compound  space group  system  functional  result
chalcopyrite AlInAs2  -  -  r2SCAN+rVV10 and r2SCAN  position of the strongest Raman peak 190 cm^-1; area % of the strongest Raman peak 25; Raman efficiency (strongest line) 990 ×10⁻⁹ per cm per sr; total Raman scattering efficiency S 3900 ×10⁻⁹ per cm per sr; average electronic permittivity ε_el 9.76
Sc2O2Te  I4/mmm, tetragonal  holes  HSE06+SOC  thermopower S with 1e+18 carriers/cm³ at 600 K 426 μV/K; thermopower S with 1e+19 carriers/cm³ at 600 K 454 μV/K; thermopower S with 1e+20 carriers/cm³ at 600 K 265 μV/K; thermopower S with 1e+21 carriers/cm³ at 600 K 81 μV/K